DFT results

r²SCAN gives a 2D sheet of ScCl₃ (scandium chloride) (remark: doubtful) a directionally averaged hole effective mass (harmonic mean) of 1.316 mₑ. PBEsol gives delafossite CuO₂Sc (space group R3̄m, no. 166) (under 4.5 GPa) (remark: doubtful) a directionally averaged hole effective mass (harmonic mean) of 0.854 mₑ. PBE gives TiSiO4 (space group I41md) a directionally averaged hole effective mass (harmonic mean) of 1.636 mₑ. In experiments on BiSbTe3 (R-3m), the hole mass is 0.14 m_e (single crystal, cyclotron mass, field normal to sample surface, p-type metallic sample, Shubnikov-de Haas oscillations). r2SCAN+D3(BJ) gives BiSbTe₃ (space group Cm, no. 8) a directionally averaged hole effective mass (harmonic mean) of 0.128 mₑ and an energy relative to the P21/m ordering of 1.455 meV atom⁻¹.